First-principles data

r²SCAN ΔSCF on r²SCAN+rVV10 geometries run on hydroxylated (0001) slab of wurtzite ZnO (bridging OH: 5.6 nm⁻²), surface Zn atom (bonded to 3 O, and to O of the adsorbate; 1.3 Å below the adsorbate-free surface's top heavy atom; one of 2 alike) beside intact adsorbed CO2, surface coverage 0.92 nm⁻² (remark: the slab has an unscreened polarization field; the slab's own field lowers the top's lines by roughly 0.2 eV against the substrate's; its calibration, in a metal, may not carry over; a bond of the surface opens) finished: Zn 2p3/2 core ionization energy (relative to the vacuum level of the surface with no adsorbate, calibrated using one experimental peak) = 1024.19 eV